Calculated properties

Calculations on Ta3Pd (No. 63) with LDA yield an electronic density of states near the Fermi level (within about 0.2 eV) of 0.858 states/eV per atom.
Calculations on Au4In (No. 74) with LDA yield an electronic density of states near the Fermi level (within about 0.2 eV) of 0.314 states/eV per atom.
Calculations on Cu3Al (Pm-3m) (on the lattice of Ni3Al) with WC yield an electronic density of states near the Fermi level (within about 0.2 eV) of 0.280 states/eV per atom and a mean carrier speed at the Fermi energy of 10.80 10⁵ m/s.
Calculations on SbBSe (No. 166) (biaxially strained by +1.5% in the (0001) plane) with r2SCAN+rVV10 yield an electronic density of states near the Fermi level (within about 0.2 eV) of 0.129 states/eV per atom, an E(ε) − E(0) of 4.642 meV per atom and an average in-plane stress (tensile positive) of 2.541 GPa.
Calculations on PtCoNi2Al4 (No. 38) with HSE06 yield an electronic density of states near the Fermi level (within about 0.2 eV) of 0.230 states/eV per atom, a spin polarization near the Fermi level of 4.82 % and a largest local spin magnetic moment μ_spin of 1.458 μ_B.
With PBEsol+SOC, we obtain for YMnTiSn2 (No. 119) (remark: doubtful) an electronic density of states near the Fermi level (within about 0.2 eV) of 0.663 states/eV per atom, a largest local spin magnetic moment μ_spin of 2.661 μ_B and a maximum absolute local orbital moment of 0.028 μ_B.
Calculations on perovskite SrFeO3 (biaxially strained by +2% in the (001) plane) with PBEsol yield an electronic density of states near the Fermi level (within about 0.2 eV) of 0.229 states/eV per atom, a spin polarization near the Fermi level of -28.87 %, a largest local spin magnetic moment μ_spin of 2.799 μ_B, an E(ε) − E(0) of 8.363 meV per atom and an average in-plane stress (tensile positive) of 6.143 GPa. In experiments on unstrained SrFeO3 (perovskite, Pm-3m), the ordered moment is 2.7 μB (for Fe, 77 K, helical spin structure).
Calculations on HfTaV2C4 (No. 12) (uniaxial strain ε = +3% along [100]) with BEEF-vdW (remark: doubtful: the average over energy may be far from the value at the Fermi level itself, and can even change the other way) yield an electronic density of states near the Fermi level (within about 0.2 eV) of 0.424 states/eV per atom.